Calculated properties

A neutral P vacancy in GaAlNP (P3m1) (36-atom cell) was studied in GGA-PBE, where its calculated E_LUMO − E_HOMO equals 0.000 eV.
A tin dopant on a gallium site in β-GaS (P63/mmc) (under +1% of biaxial strain in the (0001) plane, 1 in 16) was studied in PBE+D3, where its calculated E_LUMO − E_HOMO equals 0.000 eV.
Within GGA-PBEsol, I substituting for S in Hg4SeS3 (P-43m) (1 in 12) is found to have a calculated E_LUMO − E_HOMO of 0.000 eV.
Within DFT-LDA, an arsenic dopant on a germanium site in trigonal ordered Si0.5Ge0.5 (P3m1) (1 in 18) is found to have a calculated E_LUMO − E_HOMO of 0.000 eV.
A bismuth dopant on a selenium site (site 1 of 4) in trigonal Ga6In6S2Se9Te (P31m) (1 in 9) was studied in PBEsol+D3, where its calculated E_LUMO − E_HOMO equals 0.000 eV.
Within r²SCAN, a neutral missing aluminum atom (next to 1 As and 3 Bi) in trigonal Al2AsBi (P3m1) (36-atom cell) is found to have a calculated E_LUMO − E_HOMO of 0.000 eV.
A neutral Te-on-Zn antisite in MgHgZnTe3 (P3m1) (24-atom cell) was studied in GGA-PBE, where its calculated E_LUMO − E_HOMO equals 0.198 eV.
Within PBE+D3(BJ), neutral antimony on the bismuth site (site 3 of 4) in trigonal ordered Bi2SbTe2.5Se0.5 (P3m1) (36-atom cell) is found to have a calculated E_LUMO − E_HOMO of 0.046 eV.
A neutral missing tellurium atom (site 2 of 3) in trigonal ordered MoSe0.5Te1.5 (P3m1) (24-atom cell) was studied in B3LYP (remark: doubtful: the run may have ended in a false, metastable or unconverged electronic or spin state), where its calculated E_LUMO − E_HOMO equals 0.000 eV, its total spin moment per cell equals 0.500 Bohr magnetons and its largest single-site spin moment (m_max) equals 0.232 Bohr magnetons.
Within DFT-LDA, Mg2AsBr (R3m) is found to have a calculated E_LUMO − E_HOMO of 0.000 eV.
A neutral missing antimony atom in rhombohedral FeNiSb (R3m) (24-atom cell) was studied in BLYP, where its calculated E_LUMO − E_HOMO equals 0.000 eV.
A nitrogen dopant on an oxygen site in rhombohedral NiO (R-3m) (1 in 14) was studied in GGA-PBEsol (remark: doubtful), where its calculated E_LUMO − E_HOMO equals 0.000 eV.
trigonal ordered W0.75Mo0.25SeTe (P3m1) was studied in DFT-LDA, where its calculated E_LUMO − E_HOMO equals 0.131 eV.
A neutral missing molybdenum atom (next to 6 S) in hexagonal MoSSe (P-6m2) (24-atom cell) was studied in DFT-LDA (remark: doubtful: the moment doesn't fit the electron count, so bands are partly filled on this k-mesh), where its calculated E_LUMO − E_HOMO equals 0.000 eV.
A neutral missing indium atom in cubic AsIn4N3 (P-43m) (32-atom cell) was studied in GGA-PBE, where its calculated E_LUMO − E_HOMO equals 0.000 eV.
A neutral native silicon interstitial in triclinic Ge4Si7Sn (P1) (24-atom cell) was studied in GGA-PBEsol, where its calculated E_LUMO − E_HOMO equals 0.000 eV.
Neutral germanium on the indium site (site 2 of 3) in trigonal GeIn3SbSe7 (P3m1) (36-atom cell) was studied in DFT-LDA, where its calculated E_LUMO − E_HOMO equals 0.000 eV.
Within HSE, a neutral missing molybdenum atom in hexagonal ordered W0.5Mo0.5SSe (P-6m2) (24-atom cell) (remark: doubtful: the moment doesn't fit the electron count, so bands are partly filled on this k-mesh) is found to have a calculated E_LUMO − E_HOMO of 0.000 eV, a total spin moment per cell of 1.5 Bohr magnetons and a largest single-site spin moment (m_max) of 0.182 Bohr magnetons.
Within PBE0, Fe substituting for Ti in BaPbTi2O6 (Imm2) (12.5% Fe) is found to have a calculated E_LUMO − E_HOMO of 1.866 eV, a total spin moment per cell of 4 Bohr magnetons and a largest single-site spin moment (m_max) of 3.236 Bohr magnetons.
Within DFT-LDA, a gallium dopant on a germanium site in hexagonal C2GeTi (P63mc) (1 in 8) is found to have a calculated E_LUMO − E_HOMO of 0.000 eV.
Within HSE, a neutral missing lead atom (site 1 of 3) in trigonal C5GePb3Si3 (P3m1) (36-atom cell) (remark: doubtful: the step to a band edge, which was taken from another method's bands, may not hold here) is found to have a calculated E_LUMO − E_HOMO of 0.000 eV.
Ga substituting for Ge (site 4 of 5) in SiGe7 (Amm2) (1 in 28) was studied in GFN1-xTB (tight binding), where its calculated E_LUMO − E_HOMO equals 0.000 eV.
A bismuth dopant on an arsenic site (site 3 of 5) in rhombohedral ordered In0.4Ga0.6As (R3m) (20% Bi) was studied in GGA-PBEsol, where its calculated E_LUMO − E_HOMO equals 0.000 eV.
Within GGA-PBE, a lead dopant on a gallium site in rhombohedral B4GaN3P2 (R3m) (1 in 4) is found to have a calculated E_LUMO − E_HOMO of 0.000 eV.